DFT results

* InGaZnO4 with an amorphous structure, Zn atom (neighbours O at 1.90, 1.96 and 2.02 Å; nearest metal In at 3.03 Å; 1.89 Å from the defect) at an O vacancy (charge +1; the missing O was bonded to 2 In and 2 Zn; nearest metals Zn at 1.9 Å, In at 2.1 Å, In at 2.4 Å, Ga at 3.0 Å and Zn at 3.4 Å): DFT-r2SCAN (remark: not checked against measurements; a learned potential made the glass; it may ionize in a larger cell; the isotropic part lacks core polarization; this form is never the stable one in HSE06) isotropic HFCC of ⁶⁷Zn 198 MHz, principal ⁶⁷Zn HFCC (smallest in magnitude) 190 MHz, intermediate-magnitude ⁶⁷Zn A-tensor principal component 191 MHz, zinc-67 principal hyperfine parameter A of largest magnitude 214 MHz
* amorphous Ga-Zn-O with Ga:Zn = 1:5, Zn atom (neighbours O at 1.87, 1.94 and 2.02 Å; nearest metal Zn at 2.65 Å; 2.05 Å from the defect) at an O vacancy (charge +1; the missing O was bonded to 1 Ga and 3 Zn; nearest metals Zn at 1.4 Å, Zn at 2.1 Å, Zn at 2.2 Å, Ga at 2.3 Å and Zn at 3.4 Å): DFT-r2SCAN (remark: not checked against measurements; a learned potential made the glass; the isotropic part lacks core polarization; this form is never the stable one in HSE06) isotropic HFCC of ⁶⁷Zn 173 MHz, principal ⁶⁷Zn HFCC (smallest in magnitude) 161 MHz, intermediate-magnitude ⁶⁷Zn A-tensor principal component 164 MHz, zinc-67 principal hyperfine parameter A of largest magnitude 194 MHz
* amorphous Ga-Zn-O with Ga:Zn = 1:1, Zn atom (neighbours O at 1.93, 1.99, 2.01, 2.15 and 2.17 Å; nearest metal Zn at 2.76 Å; 2.98 Å from the defect) at an O vacancy holding one H (charge 0; as H on metal; the missing O was bonded to 3 Ga; nearest metals Ga at 1.8 Å, Ga at 1.9 Å, Ga at 2.3 Å, Zn at 3.1 Å and Zn at 3.2 Å): DFT-r2SCAN (remark: not checked against measurements; a learned potential made the glass; the isotropic part lacks core polarization; this form is never the stable one in HSE06) isotropic HFCC of ⁶⁷Zn 11.7 MHz, principal ⁶⁷Zn HFCC (smallest in magnitude) 10.6 MHz, intermediate-magnitude ⁶⁷Zn A-tensor principal component 10.7 MHz, zinc-67 principal hyperfine parameter A of largest magnitude 13.7 MHz
* amorphous In-Zn oxide (In:Zn = 1:3), Zn atom (neighbours O at 1.98, 2.04, 2.09 and 2.35 Å; nearest metal Zn at 2.76 Å; 1.94 Å from the defect) at an O vacancy (charge +1; the missing O was bonded to 1 In and 3 Zn; nearest metals Zn at 1.9 Å, Zn at 1.9 Å, Zn at 2.5 Å, In at 2.6 Å and In at 3.3 Å): LAK on r2SCAN geometries (remark: not checked against measurements; a learned potential made the glass; it may ionize in a larger cell; the isotropic part lacks core polarization; this form is never the stable one in HSE06) isotropic HFCC of ⁶⁷Zn 196 MHz, principal ⁶⁷Zn HFCC (smallest in magnitude) 189 MHz, intermediate-magnitude ⁶⁷Zn A-tensor principal component 190 MHz, zinc-67 principal hyperfine parameter A of largest magnitude 209 MHz
* amorphous In-Ga-Zn oxide (In:Ga:Zn = 1:3:6), Zn atom (neighbours O at 1.90, 1.92, 1.99 and 2.08 Å; nearest metal Ga at 2.72 Å; 4.28 Å from the defect) at an O vacancy (charge +1; the missing O was bonded to 2 Ga and 2 Zn; nearest metals Ga at 1.8 Å, Zn at 1.9 Å, Ga at 2.4 Å, Zn at 2.4 Å and Ga at 3.5 Å): LAK on r2SCAN geometries (remark: not checked against measurements; a learned potential made the glass; the isotropic part lacks core polarization; this form is never the stable one in HSE06) isotropic HFCC of ⁶⁷Zn 6.1 MHz, principal ⁶⁷Zn HFCC (smallest in magnitude) 5.4 MHz, intermediate-magnitude ⁶⁷Zn A-tensor principal component 5.7 MHz, zinc-67 principal hyperfine parameter A of largest magnitude 7.3 MHz
* amorphous In-Ga-Zn oxide (In:Ga:Zn = 1:3:2), Zn atom (neighbours O at 1.92, 1.96, 2.03 and 2.49 Å; nearest metal Ga at 2.82 Å; 1.78 Å from the defect) at an O vacancy (charge +1; the missing O was bonded to 1 In, 1 Ga and 2 Zn; nearest metals Ga at 1.6 Å, Zn at 1.8 Å, In at 2.6 Å, Zn at 2.8 Å and Ga at 3.4 Å): DFT-r2SCAN (remark: not checked against measurements; a learned potential made the glass; the isotropic part lacks core polarization; this form is never the stable one in HSE06) isotropic HFCC of ⁶⁷Zn 81.3 MHz, principal ⁶⁷Zn HFCC (smallest in magnitude) 75.5 MHz, intermediate-magnitude ⁶⁷Zn A-tensor principal component 77.2 MHz, zinc-67 principal hyperfine parameter A of largest magnitude 91.1 MHz
* amorphous Ga-Zn-O with Ga:Zn = 1:2, Zn atom (neighbours O at 1.92, 1.97, 2.03 and 2.03 Å; nearest metal Zn at 2.85 Å; 5.23 Å from the defect) at an O vacancy (charge +1; the missing O was bonded to 1 Ga and 3 Zn; nearest metals Ga at 2.0 Å, Zn at 2.2 Å, Zn at 2.3 Å, Zn at 2.7 Å and Zn at 3.3 Å): HSE06 on r2SCAN geometries (remark: not checked against measurements; a learned potential made the glass; the isotropic part lacks core polarization; this form is never the stable one in HSE06) isotropic HFCC of ⁶⁷Zn 7.1 MHz, principal ⁶⁷Zn HFCC (smallest in magnitude) 6.8 MHz, intermediate-magnitude ⁶⁷Zn A-tensor principal component 6.8 MHz, zinc-67 principal hyperfine parameter A of largest magnitude 7.6 MHz
* amorphous In-Zn oxide (In:Zn = 1:2), Zn atom (neighbours O at 1.94, 1.99, 2.06 and 2.24 Å; H at 1.66 Å; nearest metal Zn at 2.76 Å; 1.66 Å from the defect) at interstitial H (charge 0; as H on metal; nearest metals Zn at 1.7 Å, Zn at 1.8 Å, In at 2.8 Å, Zn at 2.9 Å and Zn at 3.3 Å): LAK on r2SCAN geometries (remark: a learned potential made the glass; the structure isn't a minimum in HSE06; the isotropic part lacks core polarization; this form is never the stable one in HSE06) isotropic HFCC of ⁶⁷Zn -17.6 MHz, principal ⁶⁷Zn HFCC (smallest in magnitude) -4.6 MHz, intermediate-magnitude ⁶⁷Zn A-tensor principal component -16.5 MHz, zinc-67 principal hyperfine parameter A of largest magnitude -31.8 MHz
* amorphous 1:1:4 indium-gallium-zinc oxide, Zn atom (neighbours O at 1.93, 1.94 and 1.97 Å; H at 1.70 and 1.83 Å; nearest metal Zn at 2.65 Å; 1.7 Å from the defect) at an O vacancy holding two H (charge +1; as two H on metals; the missing O was bonded to 1 In and 3 Zn; nearest metals Zn at 1.8 Å, Zn at 1.9 Å, Zn at 2.1 Å, In at 2.6 Å and Ga at 3.2 Å): DFT-r2SCAN (remark: a learned potential made the glass; the isotropic part lacks core polarization; this form is never the stable one in HSE06) isotropic HFCC of ⁶⁷Zn -50.3 MHz, principal ⁶⁷Zn HFCC (smallest in magnitude) -36.7 MHz, intermediate-magnitude ⁶⁷Zn A-tensor principal component -48.2 MHz, zinc-67 principal hyperfine parameter A of largest magnitude -65.9 MHz
* amorphous 4:1:1 indium-gallium-zinc oxide, Zn atom (neighbours O at 1.94, 1.94, 2.02 and 2.13 Å; H at 1.73 Å; nearest metal Zn at 2.66 Å; 1.73 Å from the defect) at interstitial H (charge 0; as H on metal; nearest metals Zn at 1.7 Å, In at 2.7 Å, In at 2.7 Å, In at 2.8 Å and In at 3.0 Å): DFT-r2SCAN (remark: a learned potential made the glass; the isotropic part lacks core polarization; this form is never the stable one in HSE06) isotropic HFCC of ⁶⁷Zn -79.9 MHz, principal ⁶⁷Zn HFCC (smallest in magnitude) -65.5 MHz, intermediate-magnitude ⁶⁷Zn A-tensor principal component -76.6 MHz, zinc-67 principal hyperfine parameter A of largest magnitude -97.7 MHz
* amorphous In-Ga-Zn oxide (In:Ga:Zn = 1:2:1), Zn atom (neighbours O at 1.98, 1.99, 2.00, 2.23 and 2.34 Å; nearest metal Zn at 2.94 Å; 4.29 Å from the defect) at interstitial H (charge 0; as H on metal; nearest metals Zn at 1.7 Å, Ga at 2.3 Å, Ga at 2.6 Å, Ga at 2.9 Å and Ga at 3.0 Å): DFT-r2SCAN (remark: a learned potential made the glass; the isotropic part lacks core polarization; this form is never the stable one in HSE06) isotropic HFCC of ⁶⁷Zn 6.8 MHz, principal ⁶⁷Zn HFCC (smallest in magnitude) 5.5 MHz, intermediate-magnitude ⁶⁷Zn A-tensor principal component 6.4 MHz, zinc-67 principal hyperfine parameter A of largest magnitude 8.7 MHz
* amorphous In-Zn-O with In:Zn = 1:1, Zn atom (neighbours O at 1.93, 1.93 and 1.93 Å; nearest metal In at 2.95 Å; 1.82 Å from the defect) at an O vacancy (charge +1; the missing O was bonded to 3 In and 1 Zn; nearest metals Zn at 1.8 Å, In at 2.1 Å, In at 2.1 Å, In at 2.9 Å and In at 3.1 Å): HSE06 on r2SCAN geometries (remark: not checked against measurements; a learned potential made the glass; it may ionize in a larger cell; the isotropic part lacks core polarization; this form is never the stable one in HSE06) isotropic HFCC of ⁶⁷Zn 141 MHz, principal ⁶⁷Zn HFCC (smallest in magnitude) 131 MHz, intermediate-magnitude ⁶⁷Zn A-tensor principal component 134 MHz, zinc-67 principal hyperfine parameter A of largest magnitude 158 MHz